With LDA, we obtain for Co7Ni2 (space group P-31m) a net moment of 1.36 μB/atom.

With rVV10, we obtain for C6H4ClNO (space group P21) (-2% (100) biaxial strain) a volume of 11.1 Å³/atom.